Computed values

According to r2SCAN+rVV10, C$_{21}$H$_{15}$ClO$_{2}$S (space group P$\bar{1}$) has an electrons per atom (filled shells, S 3p) of 2.7, a band centre from the valence band top (filled shells, S 3p) of -5.50 eV, an electrons per atom (filled shells, Cl 3p) of 5.1 and a band centre from the valence band top (filled shells, Cl 3p) of -3.56 eV. According to r²SCAN, SrPb$_{2}$IrO$_{6}$ (space group P2$_{1}$/c) has a states at the Fermi level of 0.041 per eV per atom. At the r²SCAN level, Hf$_{2}$BN (space group Cmcm) shows a volume of 12.3 Å³ per atom. According to r²SCAN, Mg6Rh2Pd (space group P-3m1) has a reflectance (450 nm) of 50 %, a reflectance (550 nm) of 49 %, a reflectance (633 nm) of 60 % and a reflectance (650 nm) of 62 %. According to r²SCAN, Sc$_{8}$Mg (space group Fmmm) has a net magnetic moment of 0.05 μB per atom. At the r²SCAN level, MnInCrSe$_{3}$ (space group Cmcm) shows a volume of 21.8 Å³ per atom. According to HSE, K2V3Br8 (space group C2/m) has a theoretical band gap of 4.03 eV. At the r2SCAN+U level, Na2CrSiO4(CO3) (space group #11) shows a net magnetic moment of 0.17 μB per atom.